DFT results

1. Zr3W3Al2C4 (#156): r2SCAN lattice parameter a 3.146 Å, lattice constant c 19.18 Å